When CaMgAu2Sn (space group I-4m2) (on the lattice of SrMgAu2Sn) is calculated with PBEsol (remark: without LO-TO splitting), the highest zone-center phonon is 226 cm-1. We ran HSE12s on BaMg2Cu2 (space group I4/mmm) (remark: without LO-TO splitting) and found that its highest zone-center phonon is 217 cm-1. When Sr4Ir4CdInSi2 (space group I4mm) is calculated with r2SCAN (remark: without LO-TO splitting), the highest zone-center phonon is 383 cm-1. When Ga3TeSe2 (space group Cm) is calculated with r2SCAN+D3(BJ) (remark: without LO-TO splitting), the highest zone-center phonon is 302 cm-1. When La2Y2O4TeSe (space group Amm2) (-2% biaxial strain in the (001) plane) is calculated with PBEsol (remark: without LO-TO splitting), the highest zone-center phonon is 595 cm-1. When the W-Ni-Mg compound WNi3Mg2 (space group P4/mmm) is calculated with SevenNet-0 (machine-learned potential) (remark: doubtful: it relaxed to a cell whose proportions differ from the given one's by over 8%; without LO-TO splitting), the highest zone-center phonon is 281 cm-1. We ran HSE06 on the Cu-Ni-Ga-Al compound CuNiGaAl (space group P4mm) (remark: without LO-TO splitting) and found that its highest zone-center phonon is 318 cm-1. We ran PBEsol on lithium thallium chloride (LiTlCl2) (space group Cmcm) (on the lattice of LiTlBr2) (remark: without LO-TO splitting) and found that its highest zone-center phonon is 309 cm-1.